Computed values

| Crystal | Space group | Case | Functional | Result |
|---|---|---|---|---|
| Pt₂PdAl | Fmmm | tin at the aluminum position, 1 in every 8 substituted | HSE06 hybrid DFT | N(E) within ~0.4 eV of E_F 0.397 states/eV per atom |
| Ba₅V₅O₁₄ | P-3m1 | - | MS0 | N(E) within ~0.4 eV of E_F 0.242 states/eV per atom; spin polarisation near the Fermi level 99.79 %; maximum local spin moment 2.045 μ_B |
| La₂Pt₄Zn₃Al | P-4m2 | neutral lanthanum antisite on the platinum site (site 2 of 3), 30-site supercell | r2SCAN+SOC | N(E) within ~0.4 eV of E_F 0.588 states/eV per atom |
| YAuSi | P6₃mc | neutral yttrium-site vacancy, 24-site supercell | r2SCAN+D3(BJ) | N(E) within ~0.4 eV of E_F 0.390 states/eV per atom |
| Ca₂Cu₄Zn₃Al | P-4m2 | - | DFT (PBEsol) | N(E) within ~0.4 eV of E_F 0.434 states/eV per atom |
| La₆RuPt₂Pd | R3 | - | optB88-vdW | N(E) within ~0.4 eV of E_F 0.804 states/eV per atom |
| Ca3PtZn8 | R-3m | In substituting for Zn (6-fold site), 1 in 32 | HISS | N(E) within ~0.4 eV of E_F 0.335 states/eV per atom |
| W₂B₃ | Imm2 | neutral tungsten-site vacancy (10-fold site), 25-site supercell | DFT (PBEsol) | N(E) within ~0.4 eV of E_F 0.239 states/eV per atom |